DFT results

Formula; Symmetry; System; Theory; Remark; Result
Br-substituted β-Si₃N₄(0001) (rearranged, initially clean, 1.3 N replaced per nm², 3 Br per replaced N); -; removal of one surface atom as SiBr4(g), surface area of 1.50 nm² per cell; rev-vdW-DF2//r2SCAN+rVV10; "not checked against measurements; a rebuilt layer, which a real surface needn't reach; an upper bound"; ΔE_rem (minimum over sites found, any ligands supplied by the surface) 9.17 eV
luzonite Ga₀.₇₅Al₀.₂₅As; P-43m; interstitial C atom (Cᵢ), atomically ordered alloy; HSE06; "a lower state may be missing; this method missed its lab check"; "trap level Et − Ev (0/+1) 0.37 eV; trap depth Ec − Et (0/+1) 1.30 eV; trap level Et − Ev (−1/0) 1.04 eV; trap depth Ec − Et (−1/0) 0.63 eV"
clean Cu(111) surface; -; "N atom (bonded to 2 C and Ge; N-C 1.47 to 1.48 Å, N-Ge 1.89 Å) of intact adsorbed Ge(NMe2)4, at a coverage of 1.14/nm²"; r2SCAN ΔSCF on r2SCAN+rVV10 geometries; "not checked against measurements; the hole is probably overscreened in this small cell"; "core-level N 1s binding-energy shift (relative to N bonded to 2 C and Ge in gaseous Ge(NMe2)4, after adding the adsorbate-free surface's work function) 0.53 eV; final-state (screening) part of the N 1s shift (relative to N bonded to 2 C and Ge in gaseous Ge(NMe2)4, after adding the adsorbate-free surface's work function) -2.09 eV"
a Ge vacancy near the interface of SiO2 on Ge(001); -; 3.4 Å into the Ge from interface 1, at a site bonded to 4 Ge, Fermi level at the VBM of Ge, against Ge; r2SCAN; "one site in one model; not converged with the cell's size; not checked against measurements"; "E_f (q = +1) 3.25 eV; E_f (q = -1) 2.72 eV; E_f (q = -2) 2.76 eV; E_f (q = -3) 3.39 eV"
interstitial C near the interface of amorphous HfO2 on amorphous InGaZn4O7; -; 4.5 Å into the amorphous InGaZn4O7 from interface 2, bonded to 3 O at charge +4, bonded to 1 Ga + 2 O at charge +2, Fermi level at the VBM of amorphous InGaZn4O7, against graphite; HISS; "one site in one model; not converged with the cell's size; not checked against measurements"; "E_f (q = +4) -10.34 eV; E_f (q = +2) -4.77 eV"
HfSSe-on-SnS₂ bilayer with the HfSSe layer ordered S-Hf-Se upward, in the intermediate stacking midway between AbC AbC and AbC BcA; -; sites labeled bottom to top, uppercase for anions and lowercase for cations, strained to the same lattice parameter; r2SCAN+rVV10; not checked against measurements; "E − E(AbC AbC) 19.91 meV per unit cell; interlayer gap Δz between the interfacial atomic planes 3.182 Å; ΔV (top vacuum − bottom vacuum) -23.1 mV"
tetragonal ZrSiO₄ (zirconium silicate); I4₁/amd; F–F complex (F_O–F_O), charge +1, spin 1/2, about C2 symmetry, nucleus: Zr with 6 O at 2.14 to 2.33 Å and 2 F at 2.32 Å, with the most spin; HSE06; "hardly checked against measurements for such a metal; this charge is never the stable one; much of the isotropic part may be the PAW potential's error; the isotropic part is numerically unsure by about 3 MHz; the orbital term is left out, and may be large; the isotropic part lacks core polarization"; ⁹¹Zr isotropic hyperfine coupling constant 168 MHz
H transfer to the surface (SiHCl₃* → SiCl₃* + H*) on the Si-terminated (112) slab of tetragonal MoSi₂ with a preadsorbed I layer of 5.6 atoms nm⁻²; -; in-plane cell area 1.24 nm²; harmonic transition-state theory on optB88-vdW//rev-vdW-DF2; "the same calculation in rev-vdW-DF2 missed its lab check on clean surfaces' barriers; the surface itself rearranges; the barrier may be too high, as the path starts above the reactants' lowest state; the layer rearranges into a higher form than its reference, and a lower one may exist; the search may have missed a lower arrangement of the layer; may be too fast, as any rise to the separated fragments isn't counted"; "log10 kf(200 °C) in s⁻¹ -10.8; log10 kf(300 °C) in s⁻¹ -6.8; log10 kf(400 °C) in s⁻¹ -3.9"